Calculated properties

1. B- and P-doped silica glass with B:P:Si = 3:2:14 (simulated as Si28B6P4O75), reaction P-O + H2O → P-OH + H-O of one molecule with one P-O bond, single site chosen for a low-energy product: bond length 1.58 Å, P under attack bound to 4 O, departing O bound to 1 P and 1 Si with a bond angle of 122°: r²SCAN+rVV10 (remark: this method missed its lab check on reaction energies; the glass is a bond-switching model; other bonds change too) energy of the product minus that of the free molecule plus the empty glass -0.76 eV
2. a-HfO2 (6.7 OH/nm²) after dissociative adsorption of MoCl5 into MoCl4* and Cl*, reaction MoCl4* + H2 → MoHCl3* + HCl, 1.19 nm² surface unit cell: r²SCAN+rVV10 (remark: one patch of a glass that a learned potential made) Bader charge of the reacting Mo atom at the transition state 2.15 e, Bader charge of the reacting Cl atom at the transition state -0.57 e
3. initially clean Ir(111) after adsorption of 5.2 S atoms per nm², reaction H2S(g) → S(surface) + H2(g), surface unit cell of 0.76 nm²: rev-vdW-DF2//r²SCAN+rVV10 (remark: r2SCAN+rVV10 missed its lab check) mean ΔE_rxn from zero up to this coverage -2.24 eV
4. H/Ru(0001) at a coverage of 4.0 atoms/nm², recoil ejection of H from the surface, outermost H atom with 3 H-Ru bonds to the surface, 3.101 eV recoil along the outward surface normal, 0.76 nm² cell, 0 K, single trajectory: r²SCAN molecular dynamics hydrogen height increase Δh at 2.28 fs 0.54 angstrom, hydrogen height increase Δh at 4.98 fs 1.06 angstrom, hydrogen height increase Δh at 8.82 fs 1.58 angstrom, hydrogen height increase Δh at 13.66 fs 2.02 angstrom